DFT results

Compound	Symmetry	Case	Method	Result
GaVO4 (gallium vanadate)	C2/m, #12	(100) slab, outermost layer O, subsurface V	r2SCAN meta-GGA	energy of occupied surface states above the valence band maximum 0.37 eV; direction-averaged surface stress (tensile positive) -0.3 N/m
ordered Sr0.5Ca0.5F2	R-3m, #166	(01-12) slab, outermost layer 2 F, subsurface SrCa	r2SCAN meta-GGA	energy of occupied surface states above the valence band maximum 0.20 eV; energy separation of unfilled surface states below the conduction-band bottom 0.20 eV; direction-averaged surface stress (tensile positive) 1.4 N/m
LiBiF4	I4_1/a, #88	(001) slab, outermost layer 2 F, subsurface LiBi	r2SCAN meta-GGA	energy of occupied surface states above the valence band maximum 0.31 eV; direction-averaged surface stress (tensile positive) 0.6 N/m
GdBiO4	C2/c	(021) surface, ending in half a plane of O over O, half a plane of O and O	r2SCAN meta-GGA	energy of occupied surface states above the valence band maximum 0.54 eV; direction-averaged surface stress (tensile positive) 1.0 N/m
polar orthorhombic hafnium dioxide	Pca2_1, #29	(100) slab, outermost layer O, subsurface O and Hf	r2SCAN meta-GGA	energy of occupied surface states above the valence band maximum 0.40 eV; energy separation of unfilled surface states below the conduction-band bottom 0.26 eV; direction-averaged surface stress (tensile positive) 2.0 N/m
CsLiBaP2O7	P2_1/c, #14	(001) slab, outermost layer Cs, subsurface O	r2SCAN meta-GGA	energy of occupied surface states above the valence band maximum 0.12 eV; direction-averaged surface stress (tensile positive) 0.2 N/m
monoclinic iron orthoniobate	P2/c, #13	(001) slab, outermost layer 2 O, subsurface FeNb	r2SCAN+U	energy of occupied surface states above the valence band maximum 0.24 eV; direction-averaged surface stress (tensile positive) 1.1 N/m
CuB2S4O16	P-1	(110) surface, ending in O over O, SO (out of SO2), O (out of SO2), O, B, S and 2 O	r2SCAN meta-GGA	energy of occupied surface states above the valence band maximum 0.69 eV; direction-averaged surface stress (tensile positive) -0.3 N/m